According to optB86b-vdW, 5L-WSe2 in the AbA/BaB/AcA/CbC/BcB stacking configuration (sites lettered from the bottom, anions in capitals) (remark: not checked against measurements; sensitive to the choice of valence shells) has an interlayer binding energy E_b per interface of 25.13 meV Å⁻².